Computed values

At the r2SCAN level, Y3Pt in #62 shows a net magnetization of 0.1 μB per atom. According to r2SCAN, Ca2LuTaO6 in P21/c has a net magnetization of 0.0 μB per atom. At the r2SCAN level, Rb3BiF6 in #148 shows a net magnetization of 0.0 μB per atom. According to r2SCAN, InAlSe2 in #187 has a net magnetization of 0.0 μB per atom.